DFT results

compound & case & functional & remark & log10 of the uptake rate ratio of Ru(0001) to Al$_2$O$_3$ at 150 °C & log10 of the uptake rate ratio of Ru(0001) to Al$_2$O$_3$ at 250 °C & log10 of the uptake rate ratio of Ru(0001) to Al$_2$O$_3$ at 350 °C \\
\hline
clean Ru(0001) surface versus an a-Al$_2$O$_3$ surface with 7.2 OH groups per nm² & initial uptake of bis(ethylcyclopentadienyl)ruthenium after the inhibitor butanal (100 Pa; a layer with a one-molecule gap in each cell wherever it stays), at 10 Pa precursor & transition-state theory on r²SCAN+rVV10 (no better than guessing on published processes) & this method missed its lab check on sticking probabilities; first steps on ideal surfaces, not a film's selectivity; one patch of a glass that a learned potential made; the slab has a lower form; this approach missed its lab check on selectivity; uptake on Al2O3 is rough; uptake on Ru(0001) may be too high & 17.6 & 15.4 & 13.9 \\